Calculated properties

the gas-phase reaction Sn(C5Me5)2 → Sn(C5Me5) + C5Me5 by a collision-limit estimate on ωB97M(2)//PBE0-D3(BJ) (remark: not checked against measurements) → log10 of an upper bound on the high-pressure rate constant in s⁻¹ at 200 °C -7.2, log10 of an upper bound on the high-pressure rate constant in s⁻¹ at 300 °C -2.3, log10 of an upper bound on the high-pressure rate constant in s⁻¹ at 400 °C 1.2
gas-phase reaction Ta(iPr)Cl4 → TaCl4 + iPr by a collision-limit estimate on ωB97M(2)//PBE0-D3(BJ) (remark: not checked against measurements) → log10 of an upper bound on the high-pressure rate constant in s⁻¹ at 200 °C -3.4, log10 of an upper bound on the high-pressure rate constant in s⁻¹ at 300 °C 0.6, log10 of an upper bound on the high-pressure rate constant in s⁻¹ at 400 °C 3.3
gas-phase reaction WOF4(thf) → WOF4 + THF, thf: tetrahydrofuran by a collision-limit estimate on PBE0-D3(BJ) (remark: not checked against measurements) → log10 of an upper bound on the high-pressure rate constant in s⁻¹ at 200 °C 8.5, log10 of an upper bound on the high-pressure rate constant in s⁻¹ at 300 °C 10.2, log10 of an upper bound on the high-pressure rate constant in s⁻¹ at 400 °C 11.4
gas-phase reaction WO2Me2 → WO2Me + Me by a collision-limit estimate on CCSD(T)//PBE0-D3(BJ) (remark: not checked against measurements) → log10 of an upper bound on the high-pressure rate constant in s⁻¹ at 200 °C -18.8, log10 of an upper bound on the high-pressure rate constant in s⁻¹ at 300 °C -12.3, log10 of an upper bound on the high-pressure rate constant in s⁻¹ at 400 °C -7.7